DFT results

When the (013) surface of TaNbCu2Al2 [Amm2] is calculated with r²SCAN, the surface energy is 2.3 J m⁻².
When the (410) surface of Ba$_6$ZrO$_8$ (barium zirconium oxide) [Fm-3m, cubic] is calculated with r²SCAN+rVV10, the surface energy is 0.7 J m⁻².
We ran r²SCAN+U+rVV10 on the (0001) surface of Ni$_2$Mn$_3$O$_8$ (nickel manganese oxide) [P6$_3$mc, hexagonal] (remark: may be polar) and found that its surface energy is 1.1 J m⁻².
We ran r²SCAN+rVV10 on a Ge$_3$SbTe$_6$(20-3) slab [P2$_1$/m, monoclinic] and found that its surface energy is 0.2 J m⁻².
We ran r²SCAN on the (101) surface of Na$_2$ZnS$_2$ (sodium zinc sulfide) [Ibam, orthorhombic] and found that its surface energy is 0.4 J m⁻².
When a SeSn$_3$Te$_2$(21-32) slab [P-3m1, trigonal] is calculated with r²SCAN+rVV10, the surface energy is 0.3 J m⁻².
We ran r²SCAN on the (111) surface of LiLa$_4$CuO$_8$ (lithium lanthanum copper oxide) [Cmmm, orthorhombic] and found that its surface energy is 1.1 J m⁻².
When the (11-2) surface of KCrSnS$_4$ (potassium chromium tin sulfide) [Pm, monoclinic] is calculated with r²SCAN, the surface energy is 0.3 J m⁻².